First-principles data

Task: estimate the PBEsol on r²SCAN geometries result for solute K atoms in Ta2C (P-3m1) (chemical-potential range limited by precipitation of the pure elements or by vacancies forming spontaneously, without other compounds as competing phases) (remark: the same calculation in r2SCAN missed its lab check).
Answer: equilibrium activation energy of diffusion by Ta vacancies, from its most stable site (Ta-rich) 7.75 eV and equilibrium activation energy of diffusion by Ta vacancies, from its most stable site (C-rich) 6.75 eV